Calculated properties

- MgO2H2 (0001) grown on Ba3P2O8 (0001): r2SCAN+rVV10 ideal work of separation (W_sep) 0.814 J/m², shortest interatomic distance across the interface 1.87 Å, dipole potential step across the interface -0.605 eV
- TiAl3 (001) grown on hexagonal Co (10-10): r2SCAN+rVV10 ideal work of separation (W_sep) 4.26 J/m², shortest interatomic distance across the interface 2.30 Å, work function difference (TiAl3 minus Co) -0.503 eV
- P63/mmc Co(10-11) on P42/mnm SnO2(100): r2SCAN+rVV10 (remark: this method failed a lab check: work of separation) ideal work of separation (W_sep) 2.20 J/m²
- TiTe2 (0001) on top of BaTe (100): r2SCAN+rVV10 with HSE06 band edges (remark: this method failed a lab check: a barrier's change between two metals on one substrate) barrier height Φ_Bn 1.83 eV, barrier height Φ_Bp 0.218 eV
- ScAlO3 (100) covered by SrF2 (110): r2SCAN+rVV10 with HSE06 band edges hole barrier from SrF2 into ScAlO3 -2.04 eV, electron barrier from ScAlO3 into SrF2 0.492 eV
- Fm-3m MgO(100) on P-31m BaSb2O6(11-20): r2SCAN+rVV10 ideal work of separation (W_sep) 1.29 J/m², shortest interatomic distance across the interface 1.94 Å, dipole potential step across the interface -1.97 eV
- MgO (100) grown on Ca2ZnN2 (001): r2SCAN+rVV10 ideal work of separation (W_sep) 0.626 J/m², shortest interatomic distance across the interface 2.23 Å, dipole potential step across the interface 0.589 eV
- CuAu3 (100) on top of LiF (100): r2SCAN+rVV10 with HSE06 band edges (remark: this method failed a lab check: a barrier's change between two metals on one substrate) barrier height Φ_Bn 6.31 eV, barrier height Φ_Bp 5.54 eV
- ZrSi2/GaP (001) interface: r2SCAN interfacial energy σ 0.182 J/m²
- hexagonal VTaTiB6 (P-6m2): r2SCAN volumetric mass density 7.46 g/cc, E_hull (compound itself excluded from the hull) 22 meV/atom, cohesive energy per atom 6.92 eV per atom, density of states at the Fermi level 0.33 per eV per atom
- junction between InGaN (25% In) and InAlN (6.25% In), (0001) orientation, at the in-plane lattice constant of In0.08Ga0.92N: HSE06 + SOC (remark: this method failed a lab check: barrier for holes) hole barrier from In0.25Ga0.75N into In0.0625Al0.9375N 0.657 eV
- ZrAl3 (001) on top of ZnGa2O4 (100): r2SCAN+rVV10 with HSE06 band edges (remark: this method failed a lab check: a barrier's change between two metals on one substrate) barrier height Φ_Bn 0.618 eV, barrier height Φ_Bp 3.80 eV
- RuO2 (101) grown on Ti2InN (0001): r2SCAN+rVV10 ideal work of separation (W_sep) 5.92 J/m², shortest interatomic distance across the interface 1.90 Å, work function difference (RuO2 minus Ti2InN) 0.428 eV
- CaY3Si8 (P-4m2): r2SCAN shear elastic modulus 34 GPa, Young's modulus 90 GPa
- K/Si (110) interface: r2SCAN interfacial energy σ 0.731 J/m²
- bilayer CdPSe3: r2SCAN+rVV10 (remark: this method failed a lab check: work of separation) work of adhesion (W_ad) 0.250 J/m²
- Ca5Si3/Si (001) interface: r2SCAN with HSE06 band edges barrier height Φ_Bn 0.614 eV, barrier height Φ_Bp 0.505 eV
- TaIr3 (110) on top of ZnSiAs2 (110): r2SCAN+rVV10 with HSE06 band edges (remark: this method failed a lab check: a barrier's change between two metals on one substrate) barrier height Φ_Bn 1.27 eV, barrier height Φ_Bp 0.426 eV
- GaO2H (100) covered by BaF2 (110): r2SCAN+rVV10 with HSE06 band edges hole barrier from BaF2 into GaO2H -0.0776 eV, electron barrier from GaO2H into BaF2 3.23 eV
- In2Se3-oct/GeS heterobilayer: r2SCAN+rVV10 with HSE06 band edges (remark: unreliable, as it has next to no gap; this method failed a lab check: barrier for holes) hole barrier from GeS into In2Se3-oct 1.14 eV
- Pm-3m Pd3Sn(100) on Pnma SrHfO3(010): r2SCAN+rVV10 (remark: this method failed a lab check: work of separation) ideal work of separation (W_sep) 1.75 J/m²
- Fm-3m YN(100) on C2/m Y2Si2O7(110): r2SCAN+rVV10 with HSE06 band edges hole barrier from YN into Y2Si2O7 3.50 eV, electron barrier from Y2Si2O7 into YN -2.05 eV
- monoclinic HfO2 (10-1) covered by ZnGeN2 (100): r2SCAN+rVV10 with HSE06 band edges hole barrier from ZnGeN2 into HfO2 0.839 eV, electron barrier from HfO2 into ZnGeN2 -1.56 eV
- Pt (111) grown on hexagonal BN (0001): r2SCAN+rVV10 (remark: this method failed a lab check: work of separation) ideal work of separation (W_sep) 0.588 J/m²
- cubic ZrO2 (110) covered by In2O3 (110): r2SCAN+rVV10 with HSE06 band edges hole barrier from In2O3 into ZrO2 -0.339 eV, electron barrier from ZrO2 into In2O3 -2.73 eV
- RbF (100) grown on LaScO3 (001): r2SCAN+rVV10 ideal work of separation (W_sep) 0.488 J/m², shortest interatomic distance across the interface 2.18 Å, dipole potential step across the interface -2.57 eV
- TiO2 (101) [I41/amd] grown on trigonal SiO2 (10-10): r2SCAN+rVV10 shortest interatomic distance across the interface 1.63 Å
- Tb/CdSe (0001) interface: r2SCAN with HSE06 band edges (remark: this method failed a lab check: a barrier's change between two contacts on one III–V crystal; this method failed a lab check: a barrier's change between two nitrides or other such compounds on Si or Ge; 4f levels left out) barrier height Φ_Bn -0.548 eV, barrier height Φ_Bp 1.96 eV
- tetragonal BeNb2 (I4/mcm): r2SCAN magnetic moment per atom 0.00 μB/atom
- SrMnO3 (100) covered by KF (100): r2SCAN+rVV10 with HSE06 band edges hole barrier from KF into SrMnO3 -2.92 eV, electron barrier from SrMnO3 into KF 3.53 eV
- tetragonal ordered Zr0.5Ti0.5Al3 (P4/mmm): PBEsol volumetric mass density 3.80 g/cc, E_hull (compound itself excluded from the hull) 24 meV/atom, density of states at the Fermi level 0.39 per eV per atom
- Zr3Mg/amorphous SiO2 stack: r2SCAN with HSE06 band edges (remark: a learned potential made the glass; doubtful) barrier height Φ_Bp 5.83 eV